First-principles data

Within r²SCAN+U, La2 Ni2 O7 (#227) is found to have a density of 6.25 g/cm³ and a states at Fermi level of 0.114 per eV per atom.
Within r²SCAN+rVV10, Ge1 Na4 S8 Sn1 Zn2 (#1) is found to have a largest acousto-optic figure of merit for longitudinal sound of 33.33 10⁻¹⁵ s³/kg and a largest Brillouin figure n⁷p²/ρv of 669.5 10⁻⁹ m² s/kg.
Bi1 La1 O2 Te1 (#63) was studied in r2SCAN meta-GGA, where its net moment equals 0.00 μB per atom.
Lu3Ga2Al3O12 (Ia-3d) was studied in r²SCANh, where its energy of formation equals -3.27 eV per atom.
Na15 Sc2 Se3 (#166) was studied in r2SCAN meta-GGA, where its net moment equals 0.00 μB per atom.
Bi2 Rh2 Sr1 (#129) was studied in r2SCAN meta-GGA, where its density equals 9.79 g/cm³, its energy above competing phases equals 14 meV/atom, its cohesive energy equals 3.92 eV/atom and its states at Fermi level equals 0.57 per eV per atom.
Within r²SCAN+rVV10, As4 Ru1 (#15) is found to have a net moment of 0.00 μB per atom.
Within r²SCAN, for the best-conducting or the mean polarisation, Hg1 Mg6 Zn3 (#186) is found to have an energy of the lowest plasmon for the best-conducting or the mean polarisation of 11.03 eV.
Within r²SCAN+rVV10, the (100) facet of carbon tetrafluoride (#217) is found to have a surface energy of 0.08 J/m².
Tl5SrTiNbSe8 (P21) (start: r²SCAN) was studied in G0W0@r²SCAN, where its least direct gap by G0W0 from r2SCAN equals 2.72 eV and its excess of the least direct gap over the band gap by G0W0 from r2SCAN equals 0.00 eV.
Cd4 Lu1 Mg2 Na1 Te8 (#164) was studied in r²SCAN+rVV10, where its shear modulus equals 14 GPa and its Young's modulus equals 37 GPa.
Within HSE06, of the electrons alone, at long wavelengths, Ca1 Mo2 O7 (#4) is found to have a birefringence of 0.082 and a refractive index of 1.612.
The (0001) facet of Ag5 Au2 C2 Ti3 (#164) was studied in r2SCAN meta-GGA, where its surface energy equals 0.89 J/m².
Within the bands' velocities (r²SCAN, with PBEsol's spin-orbit correction), α-Ta5Si3 (I4/mcm) (spin-orbit: if heavy) is found to have a plasma energy in r2SCAN, with any correction for spin-orbit coupling of 3.61 eV.
Cu3Ti2O6 (C2/m) was studied in r²SCAN+U (remark: the magnetic order is undecided), where its lead of parallel spins over the best other order equals 0.0 meV per magnetic atom.
Within r2SCAN meta-GGA, H24 Ni7 Sr8 (#221) is found to have a contrast of the reflectance between polarisations at 555 nm of 0 points.